Computed values

Q: What does r²SCAN give for Sc9InAl2 (P4/mmm)?
A: The nearest neighbours (Sc–Al) is 3.13 Å, the nearest neighbours (Sc–Sc) is 3.13 Å and the nearest neighbours (Sc–In) is 3.16 Å.